formula; space group; case; functional; average volume per atom [Å³/atom]
tetragonal HfPtPdCu; I-4m2, No. 119; +1.6% biaxial strain parallel to (001); rMS-RPBEl; 15.4
monoclinic La4N2S3; C2/c, No. 15; ε_[010] = -3%, uniaxial; r2SCAN meta-GGA; 23.7